Computed values

triclinic MgMo3S4 in P-1, No. 2, Va_{S}, site 2i at 0.4 0.21 0.14; r2SCAN with HSE06 band edges; ZPL energy for hole capture by the -1 charge state: 1.47 eV; Franck-Condon shift d_FC for capture of a hole by a center of charge -1: 0.38 eV; average phonon energy ⟨ħω⟩ for hole trapping at a defect of charge -1: 16 meV; HR factor S, lower limit (h⁺ capture, charge state -1): 23.0; classical hole capture barrier from the configuration coordinate diagram (initial charge -1): 0.79 eV; PL band maximum ħω_max for radiative capture of a VBM hole in charge state -1: 1.09 eV